* trigonal Fe-Co compound Fe7Co2 [P-3m1]: DFT-r2SCAN density of states within about 0.2 eV of the Fermi level 0.436 states/eV per atom, spin polarisation near the Fermi level -51.21 %, largest spin moment on one atom 2.954 μB
* MAX-phase Mo2GaC, -1.6% uniaxial strain along [0001]: rSCAN density of states within about 0.2 eV of the Fermi level 0.548 states/eV per atom
* tetragonal ordered AuIn0.5Ga0.5Te2 [I-42m]: AM05 density of states within about 0.2 eV of the Fermi level 0.073 states/eV per atom
* rhombohedral AuVSe2 (gold vanadium selenide) [R-3m], at 15 GPa: DFT-r2SCAN density of states within about 0.2 eV of the Fermi level 0.360 states/eV per atom, mean Fermi velocity 4.102 10⁵ m/s
* tetragonal ordered InSb0.2As0.8 [I4/mmm], at 0.5 GPa: r2SCAN-L density of states within about 0.2 eV of the Fermi level 0.540 states/eV per atom
* TbPt2Si2 [I4/mmm]: DFT-PBEsol density of states within about 0.2 eV of the Fermi level 1.747 states/eV per atom, spin polarisation near the Fermi level -64.95 %, largest spin moment on one atom 5.738 μB
* cubic Zr-Rh-Ga compound ZrRh2Ga [Fm-3m]: DFT (LDA) density of states within about 0.2 eV of the Fermi level 0.847 states/eV per atom, mean Fermi velocity 2.991 10⁵ m/s
* tetragonal Ba-Rh-Bi compound BaRh2Bi2 [I4/mmm]: DFT-r2SCAN density of states within about 0.2 eV of the Fermi level 0.953 states/eV per atom